Calculated properties

gaseous YCp2(SiH3)⁻, doublet, anion of: bis(cyclopentadienyl)(silyl)yttrium
functional: ωB97X-D3(BJ)
length of the shortest bond between central Y and ligand C: 2.606 Å
maximum centre-to-ligand Y–C distance: 2.669 Å
r(Y-Si): 2.899 Å
angle between the Y–Cp centroid vectors: 132 °
min ∠(Cp–Y–Si): 104 °
Cp-Y-Si angle (max.): 105 °